| crystal | symmetry | case | method | remark | formation energy from the elements [eV atom⁻¹] |
|---|---|---|---|---|---|
| ordered Hf0.5Zr0.5SSe0.5Te0.5 | Pm | 2 + 2 superlattice | rev-vdW-DF2 | - | -1.40 |
| ordered Al0.25In0.25Ga0.5Sb | P-4m2 | 1 + 1 superlattice | PET-OMat-S (machine-learned potential) | - | -0.12 |
| Mo2Ni2Cu2AlIr | Pmmm | 1 + 1 superlattice | DFT (LDA) | doubtful: it includes the strain energy of another functional's geometry | 0.04 |
| ordered LiTa0.5Nb0.5O3 | R3 | - | DFT-r2SCAN | - | -2.92 |